Computed values

- TiMo3Ga2C2 (11-20) [#156], t_film = 6.1 Å: PBEsol work function φ 3.9 eV
- Ti2GaC (11-20) [#160], t_film = 7.6 Å: optB88-vdW density of states N(E) averaged over approximately EF ± 0.2 eV 0.849 states/eV per atom
- Cr2PdTe6 [#162]: LDA total magnetic moment per atom 0.6 μB/atom
- Ga3Al4N7 [C2/m], Hg substituting for Al (site 2 of 2), 1 in 16: r2SCAN unit-cell parameter a 9.319 angstrom, lattice parameter b 4.149 angstrom, c-axis lattice parameter 6.550 angstrom, ⟨d⟩ from the doped site to its 6 NNs 2.246 angstrom, relative change in volume per atom 2.512 %
- Heusler TiCo2Si (110), t_film = 8.0 Å: PET-OMat-S (machine-learned potential) surface energy per unit area 1.8 J/m²
- IrPd3As8 (0001) [#148], t_film = 10.4 Å: HSE06 density of states N(E) averaged over approximately EF ± 0.2 eV 0.391 states/eV per atom
- SrCaSiGeN2 [#6]: HSEsol (remark: doubtful: it includes the strain energy of another functional's geometry) E_mix (ref. SrCaGe2N2 and SrCaSi2N2, both P21/m) 13.45 meV atom⁻¹
- δ-Cr (111), t_film = 4.2 Å: r2SCAN (remark: doubtful) surface energy per unit area 2.2 J/m² [measured: Cr (Im-3m): mean surface energy 2.3 J/m² (solid at melting point)]
- Cs2BaZn2S4 [#12]: HSE06 calculated band gap Eg 3.2 eV
- Cu2GaAlSe4 [#121], Sn at the Al position, substituted fraction x = 1/5: PBEsol+D3(BJ) (remark: doubtful: the moment doesn't fit the electron count, so bands are partly filled on this k-mesh) net magnetic moment of the simulation cell (spin only) 0.627 Bohr magnetons, largest single-site spin moment (m_max) 0.066 Bohr magnetons
- TaW3Mo4 [#47], neutral Ta vacancy, 32-atom simulation cell, with respect to the elemental phases: HSE06 (remark: doubtful: it includes the strain energy of another functional's geometry) E_f 5.4 eV
- Ti6IrBi [#200], Cu at the Ir position, substituted fraction x = 1/4: N12 (remark: doubtful: it includes the strain energy of another functional's geometry) substitution energy E_sub 2.0 eV
- LaSc2Ga2 [#69]: optPBE-vdW calculated band gap Eg 0.0 eV
- W3P [C2]: PBEsol density of states N(E) averaged over approximately EF ± 0.4 eV 0.592 states/eV per atom
- Ba2NiCu (11-20) [#160], t_film = 4.3 Å: r²SCAN+rVV10 surface energy per unit area 0.6 J/m²
- CuIn5 [#140], Fe at the Cu position, substituted fraction x = 1/4: PET-OMat-S (machine-learned potential) substitution energy E_sub 0.5 eV